First-principles data

Mo self-diffusion along the Σ3 (112)[1-10] symmetric tilt grain boundary in bcc Mo; RPBE (remark: the same calculation in r2SCAN missed its lab check); E_m^vac along [11̄0] for Mo 1.21 eV; E_m^vac along [111̄] for Mo 0.99 eV; self-interstitial migration barrier along [111̄] (Mo) 0.00 eV
surface reaction Al(CH₃CH(CH₂)CH₃)3F(ads) → Al(CH₃CH(CH₂)CH₃)3(ads) + F(ads) on IrAl(110) with mixed Al/Ir termination; harmonic transition-state theory on rev-vdW-DF2 (remark: this method missed its lab check on barriers; the barrier may be far too high, as the path may not begin at the reactant's lowest pose); log10 k_b (s⁻¹ per site, unit coverages) at 300 °C 8.2
the gas-phase ligand exchange TiF4 + AlI3 → TiF3I + AlFI2; collision-limit rate theory on ωB97M-V//ωB97X-D3(BJ) (remark: not checked against measurements; no saddle was found, and the real rate may be far lower); log10 of an upper bound on the high-pressure-limit rate coefficient in cm³ molecule⁻¹ s⁻¹ at 100 °C -10.2; log10 of an upper bound on the high-pressure-limit rate coefficient in cm³ molecule⁻¹ s⁻¹ at 200 °C -9.9; log10 of an upper bound on the high-pressure-limit rate coefficient in cm³ molecule⁻¹ s⁻¹ at 300 °C -9.7; log10 of an upper bound on the high-pressure-limit rate coefficient in cm³ molecule⁻¹ s⁻¹ at 400 °C -9.7
GaN:Zn (P63mc, [Zn] = 1.2×10²¹ cm⁻³, 2.78% of Ga sites), regularly spaced neutral dopants, constrained to the pristine r2SCAN cell, no SO coupling; HSE06 on r²SCAN geometries (remark: not checked against measurements; its carriers are neither clearly free nor bound; the valence band edge is ill-defined); theoretical average position of the spin-minority impurity-derived gap band with respect to the valence band top 0.21 eV; theoretical minority-spin in-gap impurity band minimum (energy above the VBM) 0.17 eV; theoretical E_top − E_VBM of the minority-spin in-gap impurity band 0.37 eV; electron filling of the in-gap impurity band (minority spin) 25 %; Zn character of the minority-spin in-gap impurity band 8 %; contribution of the atoms neighboring Zn to the minority-spin in-gap impurity band 37 %
surface decomposition of TiF₃* to TiF₂* + F* on the Al termination of Al₃Ti(110); r²SCAN+rVV10//rev-vdW-DF2 (remark: the same calculation in rev-vdW-DF2 missed its lab check; may include the slab's own magnetism); energy barrier for the surface reaction from the adsorbed initial state 0.77 eV
the reaction cyclo[CCCHCHCHCH]* → CCHCHCHCHC* on Ru(10-15); RPBE//rev-vdW-DF2; energy barrier for the surface reaction from the adsorbed initial state 0.67 eV
one Bi atom on a substrate-free 1T-HfSe₂ single layer with an isolated Se vacancy in the upper atomic plane of Se, adsorption site on approach from below; r²SCAN+rVV10; q_Bader(Bi) 0.28 e; shortest Bi–Se interatomic distance 2.65 Å; shortest Bi–Hf interatomic distance 3.12 Å
β-silicon nitride, vacancy–Mg defect pair (V_N–Mg_Si), charge -2, spin 1/2, on the N site with 3 Si at a mean 1.73 Å, about Cs symmetry, nucleus: Si with 3 N at 1.77 to 1.78 Å, 2.95 Å from the atom with the most spin; HSE06 (remark: the isotropic part lacks core polarization); smallest-magnitude principal value of the ²⁹Si hyperfine tensor -675 MHz; middle principal silicon-29 HFC value by magnitude -682 MHz; largest-magnitude principal component of A(²⁹Si) -779 MHz
a free-standing (010) film of 12 cation layers cut from θ (C2/m) Al2O3, indexed on a 11.8 × 2.9 × 5.6 Å cell, bare; r²SCAN+rVV10 (remark: not checked against measurements); interlayer spacing between cation layers 7 and 8 (numbered from the surface with the higher vacuum level) 1.457 Å; interlayer spacing between cation layers 8 and 9 (numbered from the surface with the higher vacuum level) 1.450 Å; interlayer spacing between cation layers 9 and 10 (numbered from the surface with the higher vacuum level) 1.461 Å; interlayer spacing between cation layers 10 and 11 (numbered from the surface with the higher vacuum level) 1.452 Å; interlayer spacing between cation layers 11 and 12 (numbered from the surface with the higher vacuum level) 1.456 Å
wurtzite-type GaN with magnesium substituted on 8.33% and germanium on 8.33% of the cation sites, relaxed lattice parameters and positions (zero stress), one Ga₄₀Mg₄Ge₄N₄₈ SQS, no configurational averaging; r²SCAN+rVV10; mean Z* of N normal to the c axis -2.61 e; mean c-axis Born effective charge of N -2.73 e
lone tantalum atom on a free-standing one-layer 1T-HfS₂ membrane with two S vacancies, one in each face and as near each other as possible; r²SCAN+rVV10 (remark: not checked against measurements); cross-layer diffusion barrier starting at the landing site 1.89 eV
methylated amorphous SiO₂ with 2.8 × 10¹⁴ Si-CH₃/cm² and 1.4 × 10¹⁴ OH/cm² (SiOCH model), tricarbonyl(cycloheptatriene)molybdenum adsorbed, 1.45 nm² supercell; transition-state theory on HSE06-D3(BJ)//r²SCAN+rVV10 (remark: not checked against measurements; one patch of a glass that a learned potential made; the slab may have a lower form); Arrhenius E_a for molecular desorption at 250 °C 0.79 eV; log10 k_des (k_des in s⁻¹) for desorption of the intact molecule at 150 °C 9.1; log10 k_des (k_des in s⁻¹) for desorption of the intact molecule at 250 °C 10.9; log10 k_des (k_des in s⁻¹) for desorption of the intact molecule at 350 °C 12.1; log10 k_des (k_des in s⁻¹) for desorption of the intact molecule at 450 °C 12.9
hafnon (hafnium orthosilicate), H–vacancy defect pair (Hᵢ–V_Si), ground-state structure at each charge state q; r2SCAN (remark: not checked against measurements); P_min (q = -3, E_F at VBM), lowest principal value of the elastic dipole tensor P_ij (P > 0 for expansion) 10.6 eV; P_2 (principal elastic dipole components ordered P_1 ≤ P_2 ≤ P_3, positive = expansive), q = -3, E_F = E_VBM 11.7 eV; largest eigenvalue of the defect force-dipole tensor at charge -3, with the Fermi level at the valence band edge (positive when the defect expands the lattice) 19.8 eV
monoclinic zirconium oxide [P2₁/c, No. 14], O–H defect pair (Oᵢ–Hᵢ), C1 geometry, q = -1; RPBE at r²SCAN's lattice; d(H···O) from the defect H to the closest acceptor it faces 1.948 Å; length of the defect's O-H bond 0.972 Å
one Ti atom filling a single Ir vacancy 0.8 Å beneath the Si-terminated (011) facet of IrSi, indices refer to a cell with b < a < c; RPBE on rescaled rev-vdW-DF2 geometries (remark: the same calculation in rev-vdW-DF2 missed its lab check on pure metals); E_sub (Ti replacing Ir, solid Ti and Ir as references) 0.17 eV; solute segregation energy (zero at the corresponding site 3.5 Å deep, negative where this site is more stable) 0.20 eV
Cu (copper) [Fm3̄m, No. 225], atomic Cl_ads on the (100) face, on unreconstructed stepped (9 1̄ 1) with 11.4 Å terraces and step edges parallel to [011], one Cl every 7.6 Å along the step direction; r²SCAN+rVV10 on rescaled PBEsol geometries (remark: not checked against measurements); step-edge binding energy E_b (most favourable terrace site to most favourable step site, positive for attraction to the step) 0.11 eV; shift in step-edge energy per unit length for terrace-to-step transfer of chlorine -15 meV/Å; log10 of the step-to-terrace site occupancy ratio (most stable site of each, dilute Boltzmann estimate at 25 °C) 1.9; log10 of the step-to-terrace site occupancy ratio (most stable site of each, dilute Boltzmann estimate at 200 °C) 1.2; log10 of the step-to-terrace site occupancy ratio (most stable site of each, dilute Boltzmann estimate at 400 °C) 0.8
surface decomposition of SiFI₃* to SiI₃* + F* on the Si termination of CoSi₂(111); harmonic transition-state theory on rev-vdW-DF2 (remark: this method missed its lab check on barriers; a lower path, on which other bonds change too, may exist; only an estimate, as no saddle converged; further bonds break past the saddle); base-10 logarithm of the forward reaction rate constant in s⁻¹ at 200 °C -0.3; base-10 logarithm of the forward reaction rate constant in s⁻¹ at 300 °C 2.0; base-10 logarithm of the forward reaction rate constant in s⁻¹ at 400 °C 3.6; log10 k_b (s⁻¹ per site, unit coverages) at 300 °C -5.2; log10 of the reactive sticking coefficient at 300 °C -10.0
amorphous Ga2O3, Ga atom (bonded to 4 O at 1.81 to 1.89 Å), defect-free, quenched sample 1; HSE06 on r²SCAN geometries (remark: such values missed their lab check; a learned potential made the glass); ⁷¹Ga NMR quadrupolar coupling parameter C_Q 19.9 MHz
two-atom system of uncharged As and Te in free space, most stable electronic state found; scalar-relativistic r²SCAN (remark: the basis may hold a barely bound electron too tightly); splitting between the two lowest-energy electron configurations found (R = 0.4 Å) 0.97 eV
fluorosilicate glass (SiOF) with 7% F (modelled as Si36F8O68), reaction Si-F + HF → Si-F + HF of one molecule with one Si-F bond, mean over 3 typical bonds; r²SCAN+rVV10 (remark: barely checked against measurements; the glass is a bond-switching model; probably about 0.2 eV too low, to judge by coupled cluster on molecules); E(TS) − E(free molecule) − E(empty glass) 1.11 eV; reaction barrier measured from the molecule's most stable state beside the bond 1.57 eV
an In vacancy with added 2 H near the interface of amorphous Al2O3 on amorphous In3GaZn2O8, 2.3 Å into the amorphous In3GaZn2O8 from interface 1; HSE06 (remark: one site in one model; this method missed its lab check); isotropic O-17 hyperfine coupling constant of the atom with the largest spin density, charge state +2 -46.0 MHz
perovskite SrTiO₃:Ba (3 Ba_Sr per 4 f.u.), stress-free, lowest-energy arrangement identified; HSE06 on r²SCAN+rVV10 geometries (remark: not checked against measurements; a lower form of the perovskite cell exists); formation energy relative to 0.25 perovskite SrTiO₃ + 0.75 perovskite BaTiO₃ 22.1 meV per formula unit
OH⁻-mediated Ga–N bond breaking in aqueous [Ga(OH)₃–NH₂]⁻ (cluster model for GaN under alkaline conditions), extra explicit H2O: 3, etchant: 1 mol/L, reaction type: hydrolysis; ωB97M-V/C-PCM//B3LYP-D4 (remark: this method missed its lab check; the change with temperature is unreliable; continuum solvation is poor at so high a charge; the metal has fewer neighbors than in many solids, so may react far more easily than its film; the metal may hold too few waters; ωB97M-V's barriers on metals are below measured ones); per-bond log10 TST rate (rate in s⁻¹) for 1 M etchant at T = 80 °C 8.2
Mo-doped SnO₂ (P42/mnm, 6.25% of Sn sites substituted, 1.7×10²¹ cm⁻³), regularly spaced neutral dopants, constrained to the pristine r2SCAN cell, no SO coupling; HSE06 on r²SCAN geometries (remark: not checked against measurements); electron–dopant scattering potential (rms matrix element × cell volume) for states 0.82 Å⁻¹ apart and 1.90 eV from the band edge 54 eV Å³